Computed values

acetic acid adsorbed on GaN(0001), with NH2 on three in four of the top Ga atoms and NH3 on the rest, molecular adsorption, coverage 0.95 nm⁻²
functional: r²SCAN+rVV10
remark: the slab has an unscreened polarization field; at best metastable, as a reacted form is lower in r2SCAN+rVV10
substrate deformation energy E_def,sub: 0.13 eV
deformation energy of the adsorbate: 0.11 eV
interaction energy of the strained adsorbate and surface in the distortion/interaction analysis: -0.89 eV
nonlocal correlation contribution to the adsorption energy (dispersion): -0.18 eV

TiN(001)–amorphous HfO2–TiN(001) junction with O added at an areal density of 5.2 nm⁻², O atom (bonded to 1 B at 1.38 Å and 2 Hf at 2.15 to 2.26 Å; bonded to the added B; 3.5 Å into the amorphous HfO2 from the electrode's outer plane) at interstitial B (2.4 Å into the amorphous HfO2 from the electrode's outer plane) in a stack
functional: PBEsol ΔSCF on r²SCAN geometries
remark: atoms' shifts narrowly missed their lab check; one small model of the interface; the stack has a lower, rebuilt form; includes a wider rearrangement of the stack
ΔEB(O 1s) relative to the same atom in the defect-free system: 1.28 eV
initial-state term of ΔEB(O 1s) relative to the same atom in the defect-free model: 0.82 eV
final-state contribution to the O 1s core-level shift relative to the same atom without the defect: 0.46 eV